| compound | system | functional | remark | HOMO energy relative to the polar Pca2_1 phase, anion-aligned [eV] | CBO with respect to the polar Pca21 phase, aligned at the anions [eV] |
|---|---|---|---|---|---|
| antipolar orthorhombic (Pbca) Hf0.5Zr0.5O2 with Eu on 18.8% of the cation sites and compensating vacancies on 4.69% of the O sites | stress-free, one quasi-random Hf13Zr13Eu6O61 cell | HSE06 on r2SCAN+rVV10 geometries | not checked against measurements; the polar phase is strongly distorted; a more distorted form of the stress-free polar phase is lower; the antipolar phase is strongly distorted; a more distorted form of the stress-free antipolar phase is lower; 4f levels left out | -0.05 | -0.03 |
| non-polar orthorhombic (Pbcn) HfO2 with C on 1.56% of the anion sites and compensating vacancies on 1.56% of the O sites | Hf32CO62 cell at its equilibrium lattice parameters | HSE06 on r2SCAN+rVV10 geometries | not checked against measurements | 0.16 | -0.57 |
| antipolar Pbca phase of Hf0.5Zr0.5O2 with Sc and W substituted on 12.5% and 6.25% of the cation sites, respectively | fully relaxed Hf13Zr13Sc4W2O64 supercell, one special quasi-random structure | HSE06 on r2SCAN+rVV10 geometries | not checked against measurements | -0.10 | -0.12 |
| non-polar orthorhombic (Pbcn) ZrO2 with Sc on 12.5% of the cation sites and W on 6.25% of the cation sites | stress-free, one quasi-random Zr26Sc4W2O64 cell | HSE06 on r2SCAN+rVV10 geometries | not checked against measurements | -0.29 | 0.27 |
| monoclinic (P21/c) Hf0.75Zr0.25O2 with Al on 6.25% of the cation sites and compensating vacancies on 1.56% of the O sites | stress-free, one quasi-random Hf23Zr7Al2O63 cell | HSE06 on r2SCAN+rVV10 geometries | not checked against measurements | 0.07 | 0.33 |
| tetragonal polymorph of ZrO2 (P42/nmc) with 12.5% of its cation sites taken by La and 6.25% by W | fully relaxed Zr26La4W2O64 supercell, one special quasi-random structure | HSE06 on r2SCAN+rVV10 geometries | not checked against measurements; the tetragonal cell is distorted, and is tetragonal only on average | -0.07 | 0.40 |